With PBE+D3, we obtain for the (11-20) surface of SrZn2N2 (P-3m1) (3.6 Å film) an EA of 2.6 eV.

Calculations on the (010) surface plane of Al3PAs2 (Imm2) (thickness t = 6.0 Å) with DFT-PBE yield an EA of 5.0 eV.

With DFT-PBE, we obtain for the (11-20) surface plane of In3P2As (P3m1) (thickness t = 8.5 Å) an EA of 4.0 eV.

Calculations on the (11-20) surface plane of InAlPAs (R3m) (thickness t = 8.2 Å) with DFT-PBEsol yield an EA of 4.0 eV.